At the r2SCAN level, an As vacancy near the interface of Al₂O₃ on As-terminated GaAs(001) (9.4 Å into the GaAs from interface 1, the upper As-terminated (001) face of GaAs against Al2O3, at a site bonded to 4 Ga) (remark: one site in one model; a metastable level in HSE06; the defect moves or rebonds away from this site; not converged with the cell's size; the same calculation in HSE06 missed its lab check) shows a defect transition level (-1/-2) above E_V of GaAs of 0.82 eV and a defect transition level (-2/-3) above E_V of GaAs of 0.46 eV.
According to PBEsol, the open step edge parallel to [112̄] between (111) terraces of cobalt silicide (CoSi₂) (CaF2-type, no reconstruction, terrace ending in a complete Si-Co-Si sandwich, step one layer high, (597) vicinal, terrace width 13.2 Å, next-lowest-energy PBEsol edge termination at intermediate chemical potentials, lowest coordination 5 (Si), stoichiometric, Co site with CN 5 (cutoff 2.76 Å)) has a displacement u_⊥ from the bulk lattice site (normal to the vicinal plane, positive outwards) of -0.05 Å, a mean signed deviation of bond lengths from their bulk values of -1.7 % and a centre of the occupied d band (ε_d − E_F) of -1.84 eV.
According to r2SCAN, a Zn atom (bonded to 4 O and 1 H; to 4 O without the defect; 1.70 Å from the defect) at an O vacancy with one H 4.2 Å away (charge -1; as H on metal; the missing O was bonded to 4 Zn; the metals nearest to the vacant site are Zn at 1.5 Å, Zn at 1.7 Å, In at 2.1 Å, Zn at 2.7 Å and Zn at 3.3 Å) in amorphous In-Ga-Zn oxide (In:Ga:Zn = 1:1:4) (remark: not checked against measurements; a learned potential made the glass; it may ionize in a larger cell; metals trap two of the electrons, and in HSE06 such forms are almost never as stable as charge +1; without the cell's charged background, about 0.2 eV higher per unit of positive charge; with the core hole its sign may differ) has a ΔE_B(Zn 1s, initial state) with respect to the pristine-film Zn average of -0.09 eV and an initial-state ΔBE(Zn 1s) vs. the same atom without the defect of -0.01 eV.
At the r2SCAN level, a Ga atom (bonded to 4 O; to 5 O without the defect; 3.80 Å from the defect) at interstitial H (charge -1; as a hydroxyl; nearest metals Ga at 2.6 Å, Ga at 2.7 Å, Ga at 2.8 Å, Ga at 2.9 Å and Ga at 3.0 Å) in non-crystalline In-Ga oxide of metal composition In:Ga = 1:5 (remark: such values missed their lab check; a learned potential made the glass; metals trap two of the electrons, and in HSE06 such forms are almost never as stable as charge +1; includes a lasting rearrangement of the glass) shows a C_Q(⁷¹Ga) of 32.4 MHz and a η_Q of 0.56.
At the r2SCAN level, wurtzite Zn0.67Mg0.33O with Zr on 4.17% of the cation sites and compensating vacancies on 4.17% of the cation sites (stress-free, one quasi-random Zn28Mg16Zr2O48 cell, uniform polarization reversal through the layered hexagonal structure) (remark: not checked against measurements) shows a polarisation switching barrier of 23.6 meV per formula unit, an end-point energy difference of the switching path (final minus initial) at fixed dopant arrangement of -2.7 meV per formula unit and a c-axis spontaneous polarization, half the polarization change on switching of 66.1 μC/cm².
At the rev-vdW-DF2 level, the band of the C-O stretch of CO bonded to W (2 modes per cell) at the reacting site after the step W(CO)6 → W(CO)5* + CO* on bare Mo(110) (1.1 nm² cell) (remark: not checked against measurements; the product may have lower forms) shows an integrated IR absorption intensity per cell, polarised along the surface normal of 640 km/mol.
At the RPBE ΔSCF on r²SCAN+rVV10 geometries level, a C atom (in CH3; bonded to 3 H, and to 3 Rh of the surface; one of 2 alike) of the adsorbed product of the step AlMe2* → AlMe* + Me* (earlier: AlMe3 monomer dissociates at its bond to Me) on clean (111) surface of rhodium (adsorption density 1.01 nm⁻²) (remark: not checked against measurements; the product may have lower forms) shows a vacuum-referenced C 1s BE shift (adsorbate-free substrate's work function added) from the vapor-phase AlMe3 value for C with bonds to 3 H and Al of -0.35 eV.
According to HSE06, a boron-on-zinc substitution in MgZn3Se4 (space group #215) (ordered alloy) has a B–Se nearest-neighbour bond length for charge +1 of 2.12 Å and a B off-site displacement, q = +1 of 0.03 Å.
According to rev-vdW-DF2 on r²SCAN+rVV10 geometries, the reaction Ta-N + H2 → Ta-H + H-N of one molecule with one Ta-N bond in a-Ta₃N₅ (representative scissile bond of 2.18 Å, attacked Ta center 6-fold coordinated by N, departing N 3-fold by Ta, angled 92° and 95° from that bond) (remark: barely checked against measurements; a learned potential made the glass; probably about 0.2 eV too low, to judge by coupled cluster on molecules; the search is unsure in glasses with a metal; includes the molecule's move from another atom, where it may react more easily; the attacked bond doesn't fully break) has an E_TS − E(lowest state of the molecule beside the bond) of 0.52 eV.
At the LAK on r²SCAN geometries level, an O atom (bonded to 2 In and 2 Zn at 2.02 to 2.19 Å) in amorphous In-Zn oxide (In:Zn = 1:5) (defect-free, quenched sample 4) (remark: such values missed their lab check; a learned potential made the glass) shows a nuclear quadrupole coupling constant C_Q of ¹⁷O of -2.91 MHz.
According to r²SCAN+rVV10, a gain peak (mostly the C-H stretch of CH bonded to two C and Ru) in the infrared difference spectrum (after less before, reacting groups only, field normal to the surface, 20 cm-1 line width) of the step O-H* + Ru(EtCp)(dmpd) → O-Ru(dmpd)* + EtCpH (dmpd = 2,4-dimethylpentadienyl) on (101)-oriented alpha-cristobalite SiO₂ with 4.9 Q3 Si-OH surface sites per nm² (lateral cell size 1.6 nm²) (remark: such values missed their lab check in r2SCAN+rVV10; the product may have lower forms) has a harmonic frequency ω of 3114 cm^-1.
According to TASK on r²SCAN geometries, Sb_Ga-doped α-Ga₂O₃ (R-3c) at 3.12% Ga-site occupancy (1.3×10^21 cm^-3) (neutral dopants arranged periodically, fixed undoped r2SCAN cell, without spin-orbit interaction) (remark: not checked against measurements; the conduction band edge is ill-defined) has a shift of the lowest split CBM level upon doping of -1.868 eV, a lowest-sublevel spectral weight of the split conduction band minimum (CBM) of 22 %, an E(2nd-lowest split CBM level, doped) − E_CBM(undoped) of 0.320 eV and a spectral weight of the first excited sublevel of the split conduction band minimum (CBM) of 77 %.
According to PBEsol, Ge3N4 (space group P63/m) (β-Si3N4-type structure, in shear on (0001) along [-12-10], other stresses relaxed) has a shear force per unit deformed area at 21% shear strain of 12.2 GPa, a shear force per unit deformed area at 22.8% shear strain of 12.8 GPa and a shear force per unit deformed area at 23.2% shear strain of 12.7 GPa.
At the r²SCAN+rVV10//rev-vdW-DF2 level, adsorbed CH₃Cl on θ-CuAl₂(101) with mixed Al/Cu termination (remark: the same calculation in rev-vdW-DF2 missed its lab check) shows an adsorption energy E_ads (negative = bound) of -0.30 eV and a ΔE_f (vs. CH₄(g), HCl(g), H₂(g)) of 0.64 eV.
According to HSE06, Ta_Ga in zinc blende GaAs (space group F4̄3m, cubic) (net charge +2 e) (remark: from a small supercell, whose images affect the defect strongly) has a nearest-neighbor Ta–As distance (4 As atoms) of 2.48 Å and a Ta–As bond-stretching stiffness for each of the 4 As atoms closest to Ta of 10.0 eV/Å².
At the harmonic transition-state theory on r²SCAN+rVV10//rev-vdW-DF2 level, the elementary step IrO(CH₂CHCHCH₂)* + * → Ir(CH₂CHCHCH₂)* + O* on Ir(100) (remark: the same calculation in rev-vdW-DF2 missed its lab check on barriers) shows a decadic logarithm of the forward rate coefficient in s⁻¹ at 200 °C of 6.2, a decadic logarithm of the forward rate coefficient in s⁻¹ at 300 °C of 7.3, a decadic logarithm of the forward rate coefficient in s⁻¹ at 400 °C of 8.1 and a common logarithm of the rate constant of the back reaction in s⁻¹ per site, at 300 °C and unit coverages of 5.7.